First-principles data

gas-phase reaction VCl3(NHtBu) → VCl3 + NHtBu | a collision-limit estimate on PBE0-D3(BJ) (remark: not checked against measurements) | log10 of the upper limit to the high-pressure-limit rate constant (s⁻¹) at 200 °C -10.7 | log10 of the upper limit to the high-pressure-limit rate constant (s⁻¹) at 300 °C -5.4 | log10 of the upper limit to the high-pressure-limit rate constant (s⁻¹) at 400 °C -1.6
amorphous SiO2 with 4.1 OH per nm², carrying the product of O-H* + Mo(C6H6)2 → O-Mo(C6H6)(C6H6·H)*, reaction Mo(C6H6)(C6H6·H)* + H2 → MoH(C6H6)(C6H6·H)* + H* (with that H on an atom that held the fragment, and then MoC12H14 leaves to the gas), 1.45 nm² cell, gas at 10 Pa | transition-state theory on optB88-vdW//r2SCAN+rVV10 (remark: not checked against measurements; a lower path may exist; one patch of a glass that a learned potential made; the precursor's own reaction is doubtful; the slab has a lower form; with estimated vibrations) | E_a(from adsorbed state, 250 °C) in the Arrhenius rate law 0.68 eV | log10 of the first-order rate constant for reaction of the adsorbed species, in s⁻¹, at 250 °C 5.1 | log10 of the backward rate constant (s⁻¹) at 250 °C 8.1 | log10 of the reactive sticking coefficient at 250 °C -11.4
the reaction BH2OC(CH3)(CHC(CH3)(O))* → acac* + BH2* on Ru(10-15), acac: acetylacetonate | harmonic transition-state theory on RPBE//rev-vdW-DF2 | log10 k_fwd (s⁻¹) at 200 °C 8.5 | log10 k_fwd (s⁻¹) at 300 °C 9.5 | log10 k_fwd (s⁻¹) at 400 °C 10.1 | log10 of the reverse reaction rate per site in s⁻¹ at unit coverages and 300 °C 2.7 | log10 of the reactive sticking coefficient at 300 °C -0.1
gas-phase dissociative ionization e⁻ + RhMeCl → RhMe + Cl⁺ + 2 e⁻ | B2GP-PLYP-D3(BJ)//ωB97X-D3(BJ) (remark: not checked against measurements; a ground state's spin is unsure) | thermochemical threshold at 0 K 16.18 eV
substitutional As on the Si sublattice at the Σ5 (310)/[001] STGB in fluorite NiSi2, substituting for Si 1.2 Å from the boundary plane, one solute atom per 0.92 nm² | r2SCAN (remark: not checked against measurements) | E_seg relative to a substitutional site in bulk NiSi2 (negative if bound) -0.40 eV
zinc(II) oxide, cadmium incorporated on the zinc sublattice, neutral, 1e20 defects/cm³ | PBEsol (partly with r2SCAN force constants) + T-matrix and Boltzmann transport (remark: the same calculation in r2SCAN missed its lab check; the longest shear waves are probably too slow) | defect contribution to the mean phonon scattering rate at 0.5 THz 0.027 ns⁻¹ | defect contribution to the mean phonon scattering rate at 1 THz 0.54 ns⁻¹
pseudomorphic Ge on Si(001), mean line of the regular Si atoms inside the Si in a stack | HSE06 ΔSCF (remark: one small model of the interface) | Si 2p binding energy relative to the Ge valence band maximum, calibrated to one experimental peak 100.07 eV
WSi2 (I4/mmm), randomly placed W atoms on Si sites, 3.2 per 100 lattice sites, or 5% of the Si sites | LDA on PBEsol geometries | Fermi-level DOS per atom 0.23 states/(eV atom)
P4mm PbTiO3(001) ferroelectric capacitor with SrO-terminated SrRuO3(001) top and bottom electrodes in short circuit, 17 cation planes thick, ending in TiO2, at -3% biaxial strain, cubic perovskite SrRuO3 strained to fit the film, abrupt single-domain model, at the interface that the polarization points toward | r2SCAN+rVV10 (remark: not checked against measurements) | surface density of contacts between the film's Ti and the electrode's O 7.1 per nm² | d_min(Ti_film–O_electrode) 1.80 Å | interatomic distance averaged over Ti(film)···O(electrode) contacts 1.80 Å | surface density of contacts between the film's O and the electrode's Sr 28.3 per nm² | d_min(O_film–Sr_electrode) 3.10 Å | interatomic distance averaged over O(film)···Sr(electrode) contacts 3.10 Å
gaseous GaH(NH2), name: amidohydridogallium | PBE0-D3(BJ)//ωB97X-D3(BJ) (remark: not checked against measurements) | ionisation energy (vertical) 8.03 eV | adiabatic ionisation potential (AIP) 6.81 eV | EA_vert 0.69 eV | adiabatic electron affinity 1.12 eV | VDE (anion) 1.45 eV
gas-phase dissociative ionization e⁻ + GaH(OiPr) → GaH⁺ + OiPr + 2 e⁻ | PBE0-D3(BJ)//ωB97X-D3(BJ) (remark: not checked against measurements) | thermochemical threshold at 0 K 10.70 eV
monoclinic hafnium dioxide (P21/c, no. 14), interstitial cobalt, net spin 2 μB at charge +1 and 1 μB at charge 0, in a metastable form at charge +1 | HISS (remark: such values missed their lab check) | vertical absorption energy for exciting an electron from the defect at charge 0 to the conduction band 2.63 eV
the reaction AlFI* → AlI* + F* on Al/Co-terminated CoAl(110) | harmonic transition-state theory on rev-vdW-DF2 (remark: this method missed its lab check on barriers) | log10 of the reverse reaction rate per site in s⁻¹ at unit coverages and 300 °C 11.7
Sc-doped wurtzite GaN with Sc on 25% of cation sites, confined to alternate (0001) planes, stress-free, Ga36Sc12N48 cell | PBEsol (remark: not checked against measurements) | longitudinal acoustic velocity along c (open circuit) 7.35 km s⁻¹
Sc in place of Ga paired with a vacancy of N at the 180° domain wall on (21-30) in wurtzite GaN, an IDB* with a kink every 2½ cells, whose step moves those kinks, charge +1, defect at (0.333, 0.667, 0) and (0.333, 0.667, -0.5) of the non-polar parent's cell, one defect per 87 Å² of wall | r2SCAN on r2SCAN+rVV10 geometries (remark: not checked against measurements; uncorrected for its images' field, which can attract the wall) | E_bind (defect–wall, positive when attractive) 0.417 eV | absolute domain-to-domain energy difference of the defect 0.037 eV
single gas-phase pair of neutral Te and Pt atoms, lowest electronic state found, head-on collision, by centre-of-mass energy | scalar-relativistic r2SCAN (remark: not checked against measurements) | turning-point distance for a collision energy of 300 eV 1.018 Å | turning-point distance for a collision energy of 1000 eV 0.765 Å | turning-point distance for a collision energy of 3000 eV 0.563 Å
amorphous Si3N4 surface with 4.3 NH2 nm⁻² and 4.3 NH nm⁻², reaction N-H* + Ru(tmm)(CO)3 → N-Ru(CO)3(tmm·H)* (Ru(tmm)(CO)3 = tricarbonyl(trimethylenemethane)ruthenium) at a full inhibitor layer of pivalic acid (bound by tBuCOOH + NH2* → C5H9O2* + NH3; 3.4 per nm²), less one molecule per cell,, 1.16 nm² cell | ωB97M-V//r2SCAN+rVV10 (remark: not checked against measurements; from a constrained structure, not a true saddle; its edge-sharing tetrahedra may be unusually reactive; one patch of a glass that a learned potential made; the slab has a lower form) | transition-state energy referenced to the reactants at infinite separation 1.21 eV | barrier height measured from the adsorbed state 2.03 eV | increase in TS energy caused by the inhibitor, relative to the uninhibited surface, each at its best site 0.66 eV
Zr substituting for Ni at the Σ9 (221)[1-10] symmetric tilt grain boundary in CsCl-type NiAl, one Zr atom per 0.25 nm² of boundary, pulled along its normal at 0 K with the lateral lattice held, 56-site bicrystal 4.0 Å across at its narrowest with boundaries 14 Å apart | PBEsol (remark: not checked against measurements; a lower structure of the boundary may exist; the boundary with Zr gave way in part first, so it may depend much on the loading steps) | change in ideal tensile strength relative to the clean grain boundary -15.9 %
gas-phase reaction Co(iPr-amd)2 → Co(iPr-amd) + iPr-amd, iPr-amd: N,N'-diisopropylacetamidinate | RPBE//PBE0-D3(BJ) (remark: not checked against measurements) | ΔH_rxn at 298 K 310.4 kJ/mol
diamond (carbon), native carbon interstitial paired with interstitial hydrogen, charge 0, spin 1/2, about Cs symmetry, nucleus: C with 4 C at 1.50 to 1.56 Å, 2.21 Å from the atom with the most spin, mean of 2 alike | PBEsol on HSE06 geometries | A_iso(¹³C) 37.5 MHz | ¹³C anisotropic hyperfine parameter b (A∥ = a + 2b) 3.48 MHz | Voronoi spin population of the atom 0.032 electrons
surface reaction AlH(N(CH3)2)(ads) → Al(N(CH3)2)(ads) + H(ads) on W(110) | rev-vdW-DF2 (remark: this method puts whole depositions too far uphill) | ΔE_r (each adsorbed species calculated separately) -0.18 eV
(110) facet of ZnF2, reaction Zn* + F* + Al(CH3)3(g) → Zn(CH3)* + AlF(CH3)2(g) at a top Zn atom (originally bonded to 5 F), 1.65 nm² cell | r2SCAN+rVV10 (remark: not checked against measurements) | reaction energy of the ligand's uptake 0.03 eV
gas-phase reaction GeMe3(OSiMe3) → GeMe3 + OSiMe3 | a collision-limit estimate on ωB97M(2)//PBE0-D3(BJ) (remark: not checked against measurements) | log10 of the upper limit to the high-pressure-limit rate constant (s⁻¹) at 200 °C -32.7 | log10 of the upper limit to the high-pressure-limit rate constant (s⁻¹) at 300 °C -23.6 | log10 of the upper limit to the high-pressure-limit rate constant (s⁻¹) at 400 °C -17.2
indium gallium zinc oxide (P2/m, no. 10), hafnium incorporated on the indium sublattice paired with a native oxygen interstitial, Ga and Zn ordered in rows, charge 0, spin 1/2, on the In site with 6 O at a mean 2.19 Å, about Cs symmetry, nucleus: Ga with 5 O at 1.87 to 2.16 Å, 4.45 Å from the atom with the most spin, mean of 2 alike | HSE06 (remark: this charge is never the stable one) | e²qQ/h for ⁶⁹Ga 10.9 MHz | asymmetry parameter of the electric-field-gradient (EFG) tensor 0.14 | Voronoi spin population of the atom 0.000 electrons
Al–I scission in adsorbed Al(N(CH3)2)2I yielding surface-bound Al(N(CH3)2)2 and I fragments on Al/Sc-terminated Al3Sc(111) | rev-vdW-DF2 (remark: this method puts whole depositions too far uphill) | ΔE_r (each adsorbed species calculated separately) -0.17 eV
freestanding (101)-oriented Hf0.5Zr0.5O2 thin film 8 cation layers thick, cut from the ferroelectric orthorhombic Pca2_1 phase, polar axis c, Hf and Zr in alternate planes, with 1 × (F⁻ added on the positive face and O replaced by F on the negative face) per 37 Å² cell | r2SCAN+rVV10 (remark: not checked against measurements) | interlayer spacing between cation layers 1 and 2 (numbered from the positively polarized surface) 1.666 Å | interlayer spacing between cation layers 2 and 3 (numbered from the positively polarized surface) 1.831 Å | interlayer spacing between cation layers 3 and 4 (numbered from the positively polarized surface) 1.823 Å | interlayer spacing between cation layers 4 and 5 (numbered from the positively polarized surface) 1.826 Å | interlayer spacing between cation layers 5 and 6 (numbered from the positively polarized surface) 1.784 Å | interlayer spacing between cation layers 6 and 7 (numbered from the positively polarized surface) 1.913 Å
CH3O adsorbate on Rh(111) | rev-vdW-DF2 (remark: this method missed its lab check) | formation energy w.r.t. CH4(g) + H2O(g) + H2(g) 0.84 eV
amorphous Si2N2O with 1.7 NH2, 3.4 OH and 3.4 NH per nm², C atom (in C5HF6O2, which has no bond to the surface; bonded to H and 2 C) of reacted hexafluoroacetylacetone (enol) (split into C5HF6O2 (with no bond to the surface) and H (on N)), coverage 0.85 per nm² | HSE06 ΔSCF on r2SCAN+rVV10 geometries (remark: its lab check passed, but had no case like this; one small patch, and a learned potential made the glass; the surface is metastable, as it has a lower form; other products may be lower) | C 1s XPS binding energy referred to the vacuum level of the surface before adsorption and calibrated to a single measured peak 288.98 eV
H interstitial near the Si(110) interface with SiO2, 1.5 Å into the Si from interface 1, bonded to 2 Si at charge +1, bonded to 1 Si at charge -1 | HSE06 (remark: one site in one model; this method missed its lab check) | isotropic hyperfine coupling constant A_iso of the 29Si nucleus with the most spin density, charge state 0 -275.5 MHz
wurtzite GaN with Mg on 4.17% of the cation sites and Ge on 4.17% of the cation sites, stress-free, one quasi-random Ga44Mg2Ge2N48 cell | r2SCAN+rVV10 (remark: not checked against measurements) | piezoelectric coupling coefficient k_t^2 1.8 %
bare Ru(0001) versus amorphous SiO2 with 4.1 OH per nm², initial uptake of pentakis(dimethylamido)tantalum after the inhibitor (dimethylamino)trimethylsilane (100 Pa; a layer with a one-molecule gap in each cell wherever it stays), precursor at 10 Pa | transition-state theory on rev-vdW-DF2//r2SCAN+rVV10 (no better than guessing on published processes) (remark: this method missed its lab check on sticking probabilities; first steps on ideal surfaces, not a film's selectivity; one patch of a glass that a learned potential made; the slab has a lower form; this approach missed its lab check on selectivity; uptake on Ru(0001) may be too high; uptake on SiO2 may be too high) | base-10 logarithm of the uptake rate on Ru(0001) relative to SiO2 at 150 °C 7.1 | base-10 logarithm of the uptake rate on Ru(0001) relative to SiO2 at 250 °C 5.4
gaseous CClI2, name: chlorodiiodomethyl radical | r2SCAN-D4//ωB97X-D3(BJ) (remark: not checked against measurements) | ionisation energy (vertical) 7.68 eV | EA_vert 0.93 eV | adiabatic electron affinity 2.28 eV | VDE (anion) 3.01 eV